Calculated properties

We ran HISS on Co on Si's site in zinc-blende SiGe (F-43m) (an ordered alloy, net spin 2 μB at charge -1 and 3 μB at charge -2) and found that its configuration-coordinate difference ΔQ between the q = -1 and q = -2 equilibrium geometries is 1.59 amu^½ Å and its largest shift in atomic position between the relaxed -1 and -2 charge states is 0.06 Å. We ran PBE0-D3(BJ)//ωB97X-D3(BJ) on dissociative electron ionisation of an isolated MoO2(OH)2 molecule into MoO2(OH)⁺, neutral OH and 2 outgoing electrons (remark: not checked against measurements) and found that its thermochemical reaction threshold ΔE(0 K) is 13.52 eV. We ran HSE06 on r2SCAN geometries on an In atom (bonded to 5 O and 1 H; to 6 O without the defect; 2.03 Å from the defect) at an O vacancy holding one H (charge +1; as H on metal; the missing O was bonded to 4 In; nearest metals In at 2.0 Å, In at 2.2 Å, In at 2.8 Å, In at 3.0 Å and In at 3.6 Å) in indium zinc oxide (amorphous, 5 In per 1 Zn) (remark: such values missed their lab check, which had only other elements; a learned potential made the glass) and found that its indium-115 quadrupolar coupling C_Q is 68 MHz. We ran DFT-PBEsol on the Σ5 (210)[001] symmetric tilt grain boundary in diamond-cubic Si (remark: not checked against measurements) and found that its work of separation per unit area is 2.79 J m-2. When the breakup of free RhH(CO)3⁺ into the CO⁺ fragment ion and its neutral partner RhH(CO)2 is calculated with ωB97M-V//ωB97X-D3(BJ) (remark: not checked against measurements), the dissociation energy (T = 0 K) is 7.42 eV. We ran a mean-field microkinetic model on optB88-vdW//rev-vdW-DF2 (worse than guessing on published processes) on thermal ALD of RuSi on Ru/Si-terminated CsCl-type RuSi(110) from Ru(tmm)(CO)3, then SiH3Cl (doses: 10 Pa for 2 s then 100 Pa for 10 s, with 5 s purges, tmm: trimethylenemethane) (remark: this model missed its lab check; the model has no sink for the precursor's carbon, so any that stays limits growth; saturation is unsure, as dense layers rebuild the surface; no growth of RuSi, with solid SiC favoured; that may be false, as this functional puts deposition too far uphill; not yet steady) and found that its net growth per cycle (GPC) of Ru at 300 °C is 0.00 atoms/nm², its net growth per cycle (GPC) of Si at 300 °C is 0.0063 atoms/nm², its net growth per cycle (GPC) of Ru at 400 °C is 0.0051 atoms/nm² and its net growth per cycle (GPC) of Si at 400 °C is 0.0076 atoms/nm². We ran r2SCAN + Boltzmann transport with a constant mean free path on Lu2Ni12As7 (P-6) (cell and coordinates from the r²SCAN meta-GGA) (remark: not checked against measurements) and found that its transverse ordinary magnetoresistance Δρ/ρ0 (three-axis mean, B × mean free path = 100 T·nm) is 2.6 %, its transverse ordinary magnetoresistance Δρ/ρ0 (three-axis mean, B × mean free path = 1000 T·nm) is 83 %, its orbital magnetoresistance with field parallel to current (average of three axes, B times mean free path = 100 T nm) is 1.3 % and its orbital magnetoresistance with field parallel to current (average of three axes, B times mean free path = 1000 T nm) is 23 %. When an O atom (bonded to 1 In and 3 Ga; 2.81 Å from the defect) at an O vacancy holding one H (charge +1; as H on metal; the missing O was bonded to 1 In, 1 Ga and 1 Zn; nearest metals Ga at 2.0 Å, In at 2.3 Å, Zn at 2.5 Å, Ga at 2.8 Å and Ga at 3.2 Å) in amorphous InGaZnO4 (a-InGaZnO4) is calculated with HSE06 on r2SCAN geometries (remark: such values missed their lab check; a learned potential made the glass), the ¹⁷O quadrupolar coupling constant C_Q is 3.00 MHz. We ran DFT-r2SCAN on Cl on S's site next to a vacancy of S in 2H-WS2 (P63/mmc) (2H polytype, at the measured lattice, charge -1, atom: S with 3 W at 2.40 to 2.46 Å and 1 Cl at 3.10 Å, 3.1 Å from the defect) and found that its net Bader charge on S in the ground state is -0.71 e and its defect-induced change in the Bader charge on sulfur is -0.03 e. We ran r2SCAN-D4//PBE0-D3(BJ) on the gas-phase reaction Co(MeCp)2 + H2O → Co(MeCp)(OH) + MeCpH (remark: not checked against measurements; a ground state's spin is unsure) and found that its molar enthalpy of reaction, Δ_rH_m, at 298 K is 136.4 kJ/mol. We ran PBEsol + transition-state theory with r2SCAN vibrations on Ta vacancy in TaSi2 (P6222) (remark: the same calculation in r2SCAN missed its lab check on diffusion in compounds; a lower path may exist) and found that its lg D of the defect itself, ⊥ c, 300 °C, D in cm² s⁻¹ is -44.8. When the appearance of Cl⁺ from gaseous CrCl4 under electron impact (co-products: CrCl3 + 2 e⁻) is calculated with PBE0-D3(BJ)//ωB97X-D3(BJ) (remark: not checked against measurements), the thermochemical reaction threshold ΔE(0 K) is 15.38 eV. When interstitial sodium at an intrinsic stacking fault on the (111) plane of indium antimonide (InSb) (F-43m) (charge state +1) is calculated with r2SCAN (VASP) (remark: not checked against measurements; uncertain by about 0.005 eV from the potential step across the fault), the minimum segregation energy over sites in the planar fault, for the side of the polar fault on which the defect has the lower energy, negative if bound to the fault is -0.217 eV. When the ligand transfer O* + Hhfac → O-H* + hfac*, which hands hfac to a top Sn atom (originally bonded to 5 O) on clean SnO2(110) (rutile) (cell area 1.29 nm²) is calculated with transition-state theory on HSE06-D3(BJ)//r2SCAN+rVV10 (remark: not checked against measurements; a lower path may exist; sensitive to the slab's thickness), the log10 of the surface reaction rate constant in s⁻¹ at 150 °C, from the adsorbed state is 11.6, the log10 of the surface reaction rate constant in s⁻¹ at 250 °C, from the adsorbed state is 11.9 and the log10 of the surface reaction rate constant in s⁻¹ at 350 °C, from the adsorbed state is 12.1. When aqueous NH2O⁻ (singlet; ligand, in any protonation state: hydroxylamine) is calculated with ωB97M-V/SMD//B3LYP-D4 with 12 explicit outer waters, the average combined charge of the outer solvating waters in the intrinsic atomic orbital scheme is -0.54 e. We ran LAK on alpha-diniobium carbide (Pnma) (crystal structure from r²SCAN, cell edges b, c, a in order of increasing length) and found that its G/A (ballistic) across (111) is 0.198 ×10¹⁵ S/m².